DFT results

AlSiTe3 [C2/m]
functional: r2SCAN+rVV10
volume: 29 Å³ per atom

La2PdGe [Amm2]
functional: PET-MAD-S 1.6 (machine-learned potential)
isotropic shear modulus μ (Hill approximation): 20.35 GPa
E_VRH: 54.21 GPa
ν (Hill average): 0.332
polycrystalline longitudinal sound velocity: 3.372 km s⁻¹
polycrystalline transverse sound velocity: 1.691 km s⁻¹
elastic Debye temperature θD: 189.1 K

Ti2RhAl8 [P4/mmm]
functional: DFT-HSE06
density of states within about 0.4 eV of the Fermi energy: 0.348 states/eV per atom

HfAuGa [F-43m]
functional: PET-OMat-S (machine-learned potential)
K0: 124 GPa